formula	symmetry	theory	result
Y<sub>3</sub>PtAl<sub>5</sub>	P-62m, #189	DFT (r2SCAN)	Y 4d partial density of states at the Fermi level per eV per Y atom 0.44; Pt 5d partial density of states at the Fermi level per eV per Pt atom 0.097; Al 3p partial density of states at the Fermi level per eV per Al atom 0.15
Zn6P5	R-3c	DFT (r2SCAN)	mean atomic volume 17.1 Å³/atom
IrZn<sub>4</sub>	I4/m, #87	DFT (r2SCAN)	reflectivity at 450 nm 53 %; reflectivity at 550 nm 53 %; reflectivity at 633 nm 55 %; reflectivity at 650 nm 55 %
NaTiSe<sub>2</sub>	R-3m, #166	DFT (r2SCAN)	lightness (L*) 58; CIE 1976 a* coordinate -2; b* (CIELAB color) -3; CIELAB chroma C* 4
TaNi3Se4	P-43m	DFT (r2SCAN)	calculated energy gap E<sub>g</sub> in the insulating spin channel 1.77 eV
ScCoRh<sub>2</sub>Ga<sub>4</sub>	R-3m, #166	DFT (r2SCAN)	main component V<sub>zz</sub> of the EFG tensor at Sc 0.33 ×10²¹ V/m²; EFG asymmetry parameter η at the Sc site 0.28; absolute value of the nuclear quadrupole coupling constant of scandium 1.76 MHz; max. NQR freq. (Sc) 0.375 MHz; main component V<sub>zz</sub> of the EFG tensor at Co 0.35 ×10²¹ V/m²; EFG asymmetry parameter η at the Co site 0.47
Zr<sub>3</sub>Tc<sub>2</sub>Cu	P4/mmm, #123	DFT (r2SCAN)	enthalpy of formation -0.36 eV per atom
YPd<sub>4</sub>CuZn<sub>2</sub>	R-3m, #166	DFT (r2SCAN)	enthalpy of formation -0.56 eV per atom
Pd<sub>8</sub>PtAl<sub>2</sub>	C2/m, #12	DFT (r2SCAN)	average Bader volume of Pd 16.5 Å^3; average Bader volume of Pt 17.5 Å^3; average Bader volume of Al 5.8 Å^3
Cs<sub>2</sub>Sr<sub>2</sub>NpS<sub>6</sub>	C2/m, #12	r2SCAN+rVV10	main component V<sub>zz</sub> of the EFG tensor at Cs -10.4 ×10²¹ V/m²; EFG asymmetry parameter η at the Cs site 0.37; absolute value of the nuclear quadrupole coupling constant of cesium 0.863 MHz; max. NQR freq. (Cs) 0.182 MHz; main component V<sub>zz</sub> of the EFG tensor at Sr 3.47 ×10²¹ V/m²; EFG asymmetry parameter η at the Sr site 0.05
Sr<sub>4</sub>Tl<sub>3</sub>Pb	I4/mmm, #139	DFT (r2SCAN)	first-neighbor distance r(Sr–Tl) 3.51 Å; first-neighbor distance r(Sr–Pb) 3.54 Å
PbPtCrO<sub>6</sub>	P-31c, #163	DFT (r2SCAN)	effective mass of electrons in the (001) plane 8.3 m0; electron effective mass along [001] 3.1 m0
ZrPt<sub>2</sub>Zn<sub>2</sub>	P2<sub>1</sub>/m, #11	DFT (r2SCAN)	Zr 4d partial density of states at the Fermi level per eV per Zr atom 0.62; Pt 5d partial density of states at the Fermi level per eV per Pt atom 0.15; Zn 3d partial density of states at the Fermi level per eV per Zn atom 0.008
BiAlPd6	P4/mmm	DFT (r2SCAN)	B<sub>0</sub> 160 GPa
ZrFe<sub>6</sub>P<sub>4</sub>	P-6m2, #187	DFT (r2SCAN)	total magnetic moment per atom 0.00 Bohr magnetons per atom
MgNi<sub>4</sub>Al<sub>8</sub>	I4/mmm, #139	DFT (r2SCAN)	absolute value of the nuclear quadrupole coupling constant of nickel 12.2 MHz; max. NQR freq. (Ni) 6.13 MHz